DFT results

At the r2SCAN+rVV10 level, the etch step *TiF2 + HF(g) → *TiF2-F + H (on 1 F) (HF splitting its H-F bond; once the site has reacted with 2 HF) on bare anatase TiO2(001) (1.28 nm² cell) (remark: not checked against measurements; an adsorbed atom ends beneath the surface; other bonds change too; the surface is metastable, as it has a lower form) shows an energy of the same dissociation (from the separated reactants to its lowest product found, which may be bonded otherwise than in the equation) of -0.70 eV. According to rev-vdW-DF2//r2SCAN+rVV10, the etch step *ZnF + HF(g) → *ZnF-F + H (on 1 O), where F is shared with Zn and Zn (HF splitting its H-F bond) on fluorinated wurtzite ZnO(0001), with 5.6 bridging F per nm² (at a site with one Zn that starts bonded to O at 1.93, O at 1.93, O at 1.94 and F at 2.07 Å, 1.08 nm² cell) (remark: not checked against measurements; other bonds change too; the polar slab has an unscreened field) has an energy of the same dissociation (from the separated reactants to its lowest product found, which may be bonded otherwise than in the equation) of -0.70 eV. According to RPBE//r2SCAN+rVV10, the etch step *GaF + HCl(g) → *GaF-Cl + H (on 1 N) (HCl splitting its H-Cl bond) on GaN(10-10) surface with one terminal Ga-F bond per top-layer Ga and one terminal N-H bond per top-layer N (0.99 nm² cell) (remark: not checked against measurements; other bonds change too) has an energy of the same dissociation (from the separated reactants to its lowest product found, which may be bonded otherwise than in the equation) of 0.91 eV.